Calculated properties

compound, symmetry, case, method, remark, result
CdPbSnS3, Pmn21, -, HSE, -, calculated bandgap energy 1.32 eV
MoSnTi2, "Cmcm, #63", -, GGA-PBEsol, -, lowest Γ-point phonon frequency excluding acoustic modes (imaginary reported as negative) 98.24 cm-1
MgPd2Zr, "P63/mmc, #194", -, HSE, -, DOS near EF (about ±0.2 eV) 0.529 states/eV per atom
As2Cr, "P-6m2, #187", -, PET-OMat-S+D3(BJ) (machine-learned potential), -, V/N 16.6 A^3/atom
Y2AlSi2, Immm, +1% biaxial strain in the (001) plane, SCAN+rVV10, -, DOS near EF (about ±0.2 eV) 0.463 states/eV per atom
Hf2ZrS2Se4, C2/m, -, rVV10, -, ΔHf -1.43 eV per atom
Hg3MgO4, "P-43m, #215", -, HISS, without LO-TO splitting, highest optical phonon frequency at Γ 513 cm-1
S3SeTeZn5, "R3m, #160", -, r²SCAN, without LO-TO splitting, highest optical phonon frequency at Γ 334 cm-1
AlNi2Pd, "P4/mmm, #123", -0.5% uniaxial strain along [001], HISS, doubtful: the cell isn't fully relaxed, magnetization M 0.52 Bohr magnetons per atom
NbS4Y, "C2/c, #15", -, HSE, -, calculated Eg^dir 1.202 eV
AuGeP, "P3m1, #156", -, r²SCAN, -, DOS near EF (about ±0.2 eV) 0.349 states/eV per atom; average Fermi velocity 10.51 10⁵ m/s; shear modulus (VRH average) 30.68 GPa; polycrystalline Young's modulus (Hill) 83.79 GPa; c11 152.1 GPa; c12 67.40 GPa
AgS4Sn2Y, "P2/m, #10", -1% uniaxial strain along [001], PET-OMat-S (machine-learned potential), -, strain energy 0.464 meV atom⁻¹; uniaxial tensile stress (negative in compression) -0.570 GPa
AgSbSn2, "R-3m, #166", -, PET-OMat-S (machine-learned potential), -, c44 30.25 GPa; VRH Poisson's ratio 0.330; polycrystalline longitudinal sound velocity 3.027 km s⁻¹; transverse sound velocity vt of the polycrystalline aggregate 1.526 km s⁻¹; Debye temperature (elastic) 169.9 K
AlCV2 MAX phase, "P63/mmc, #194", -2% uniaxial strain along [11-20], GGA-PBEsol, -, V/N 11.5 A^3/atom
BrCs2I3Pb, "Immm, #71", "+1.6% biaxial strain in the (001) plane, other dimensions held", GGA-PBEsol, -, calculated Eg^dir 1.845 eV
PtTa, "P4/nmm, #129", -, LDA, without LO-TO splitting, highest optical phonon frequency at Γ 183 cm-1
BCuTe2, "I-42d, #122", -, LDA, -, lowest Γ-point phonon frequency excluding acoustic modes (imaginary reported as negative) 71.90 cm-1
InSbSeTe2, "C2/m, #12", +1% uniaxial strain along [010], MACE-MPA-0+D3(BJ) (machine-learned potential), -, V/N 29.7 A^3/atom
Ta2Ni3Rh, R-3m, -, GGA-PBEsol, -, bulk elastic modulus 256 GPa
CHfSZr, "R3m, #160", -, WC, -, calculated bandgap energy 0.00 eV
O6SbSnTa, "C2, #5", -, AM05, -, hole effective mass (harmonic mean over directions) 1.248 m₀
Zr3VP4, P3m1, -, PET-OMat-S (machine-learned potential), -, c44 120.4 GPa; VRH Poisson's ratio 0.260; polycrystalline longitudinal sound velocity 6.754 km s⁻¹; transverse sound velocity vt of the polycrystalline aggregate 3.848 km s⁻¹; Debye temperature (elastic) 490.7 K
O6Ru2Sr, "P-31m, #162", +2.25% shear strain between [1-100] and [0001], r²SCAN, -, lowest Γ-point phonon frequency excluding acoustic modes (imaginary reported as negative) 101.4 cm-1
CdSSe2Zn2, "I-4m2, #119", -, GGA-PBEsol, -, ΔHf -0.65 eV per atom